## gamma2-Mn5Al8 [R3m, #160], aluminum-site titanium (Ti_Al) (next to 8 Al and 3 Mn), 1/16 substitution
DFT-PBEsol results
energy of substitution: -0.66 eV

## Sc2Ge3S3Te3 [R3m], Pb substituting for Sc (3-fold site), 1 in 6
rVV10 results
energy of substitution: 2.34 eV

## Sn6GeSi5 [Pm], Sb substituting for Si (site 3 of 5), 1 in 10
r²SCAN+SOC results
remark: doubtful: it includes the strain energy of another functional's geometry
energy of substitution: 0.30 eV

## Y4Ir2Pd [R-3m], Lu substituting for Y (7-fold site), 1 in 16
r²SCAN+SOC results
energy of substitution: -0.18 eV

## orthorhombic BaAu2SnS4 [C222_1, #20], tin-site bismuth (Bi_Sn), 1/4 substitution
DFT-PBEsol results
energy of substitution: 1.13 eV

## trigonal palladium silicide [P31m, #157], palladium-site cadmium (Cd_Pd) (11-fold site), 1/18 substitution
r²SCAN+rVV10 results
energy of substitution: 1.15 eV

## orthorhombic Zr2TiIr2In3 [Amm2, #38], zirconium-site tantalum (Ta_Zr), 1/6 substitution
vdW-DF3-opt2 results
remark: doubtful: it includes the strain energy of another functional's geometry
energy of substitution: 1.28 eV

## orthorhombic Ti6RhCu [Fmmm, #69], copper-site nickel (Ni_Cu), 1/4 substitution
DFT-PBEsol results
energy of substitution: -0.59 eV

## SrRh4P3 [P4/mmm], Se substituting for P (4-fold site), 1 in 12
vdW-DF3-opt1 results
energy of substitution: 0.72 eV

## orthorhombic NbMo3S4Se4 [Pmm2, #25], selenium-site tellurium (Te_Se) (next to 3 Mo), 1/8 substitution
rev-vdW-DF2 results
remark: doubtful: it includes the strain energy of another functional's geometry
energy of substitution: 0.59 eV

## monoclinic W2MoAl8 [C2/m, #12], aluminum-site mercury (Hg_Al) (next to 7 Al and 5 W), 1/24 substitution
DFT (LDA) results
remark: doubtful: it includes the strain energy of another functional's geometry
energy of substitution: 1.28 eV

## Hf3S3Se2Te [P3m1], Cl substituting for Te, 1 in 4
PET-OMat-S (machine-learned potential) results
remark: doubtful: it includes the strain energy of another functional's geometry
energy of substitution: -1.43 eV

## HfZrTi2S8, titanium-site antimony (Sb_Ti) in a sheet, 1/6 substitution
DFT-r2SCAN results
remark: doubtful
energy of substitution: 4.07 eV

## tetragonal Zr3GeO8 [I-42m, #121], zirconium-site lithium (Li_Zr) (8-fold site), 1/6 substitution
DFT-r2SCAN results
energy of substitution: 12.36 eV

## 2H-molybdenum disulfide [P6_3/mmc, #194], molybdenum-site lithium (Li_Mo), 1/8 substitution
DFT (LDA) results
remark: doubtful
energy of substitution: 4.61 eV

## monoclinic TaRu6Al5 [C2/m, #12], ruthenium-site nickel (Ni_Ru) (next to 7 Al, 6 Ru and 1 Ta), 1/18 substitution
DFT-r2SCAN results
energy of substitution: -0.11 eV

## tetragonal Sc4BBi2 [I4/mmm, #139], bismuth-site antimony (Sb_Bi), 1/10 substitution
DFT-HSE06 results
energy of substitution: -0.49 eV

## WCo3Ni4 [I4/mmm], Pd substituting for Co (next to 4 Co and 8 Ni), 1 in 12
r²SCAN+rVV10 results
remark: doubtful: it includes the strain energy of another functional's geometry
energy of substitution: 0.24 eV

## tetragonal Cu2HgSnTe4 [I-42m, #121], mercury-site nickel (Ni_Hg), 1/4 substitution
MACE-MPA-0+D3(BJ) (machine-learned potential) results
energy of substitution: 0.17 eV

## SrBi2O4 [C2/m], Na substituting for Sr, 1 in 4
SOGGA results
remark: doubtful: it includes the strain energy of another functional's geometry
energy of substitution: 4.76 eV

## hexagonal Zr4InN3 [P6_3/mmc, #194], nitrogen-site carbon (C_N) (site 2 of 2), 1/18 substitution
TM results
remark: doubtful: it includes the strain energy of another functional's geometry
energy of substitution: 1.38 eV

## trigonal NbMo3Al2C2 [P3m1, #156], aluminum-site germanium (Ge_Al) (next to 6 Al, 3 Mo and 3 Nb), 1/8 substitution
DFT-r2SCAN results
energy of substitution: 0.59 eV

## PtNi3CuAl3 [P4mm], Co substituting for Pt, 1 in 4
DFT-PBEsol results
energy of substitution: 1.05 eV

## trigonal Sn3S4Se2 [P3m1, #156], selenium-site antimony (Sb_Se) (site 1 of 2), 1/14 substitution
PET-OMat-S (machine-learned potential) results
remark: doubtful: it includes the strain energy of another functional's geometry
energy of substitution: 1.64 eV

## tetragonal MgLaPt [P4/nmm, #129], platinum-site iridium (Ir_Pt), 1/8 substitution
MACE-MPA-0 (machine-learned potential) results
energy of substitution: 0.67 eV

## K2BaBiH [P2/m], La substituting for Ba, 1 in 6
vdW-DF-cx results
remark: doubtful: it includes the strain energy of another functional's geometry
energy of substitution: 1.18 eV

## orthorhombic CaMg2Ir [Cmcm, #63], magnesium-site silver (Ag_Mg), 1/16 substitution
DFT-PBEsol results
energy of substitution: 0.53 eV

## tetragonal red lead [P4_2/mbc, #135], lead-site cadmium (Cd_Pb) (3-fold site), 1/12 substitution
r²SCAN+rVV10 results
energy of substitution: 0.63 eV

## Zn2STe [Cm], Sb substituting for Te (site 2 of 3), 1 in 9
MACE-MPA-0+D3(BJ) (machine-learned potential) results
energy of substitution: 1.31 eV

## monoclinic SnPSe3 [P2_1/c, #14], selenium-site tellurium (Te_Se) (site 2 of 3), 1/24 substitution
optB88-vdW results
remark: doubtful: it includes the strain energy of another functional's geometry
energy of substitution: 0.36 eV

## cubic Ag4InBi [F-43m, #216], indium-site lead (Pb_In), 1/4 substitution
DFT-PBEsol results
remark: doubtful
energy of substitution: -0.19 eV

## BaPtAs2O8 [C2/m], Bi substituting for As, 1 in 6
DFT-PBEsol results
remark: doubtful: two programs disagree under PBEsol
energy of substitution: 2.89 eV